At the vdW-DF-cx level, Ni2GeSi (space group Pmn21) (+0.75% uniaxial strain along [001]) shows an electronic DOS in a window of about ±0.2 eV centered on the Fermi energy of 0.299 states/eV per atom. At the SCAN level, IrRh2Al (space group P4/mmm, no. 123) (at the lattice parameters of IrCo2Al) shows an electronic DOS in a window of about ±0.2 eV centered on the Fermi energy of 0.763 states/eV per atom and an average band velocity magnitude at EF of 4.473 10⁵ m/s.